Simulation summary

Q: What does r²SCAN give for an O atom (bonded to 2 Ga and 1 Zn; 3.67 Å from the defect) at interstitial H (charge -1; as a hydroxyl; nearest metals Zn at 2.3 Å, Ga at 2.3 Å, Ga at 2.5 Å, Ga at 2.6 Å and Zn at 2.9 Å) in amorphous-phase InGaZnO4 (remark: such values missed their lab check; a learned potential made the glass; it may ionize in a larger cell; metals trap two of the electrons, and in HSE06 such forms are almost never as stable as charge +1)?
A: The quadrupole coupling C_Q of ¹⁷O is 5.41 MHz and the field-gradient asymmetry η is 0.48.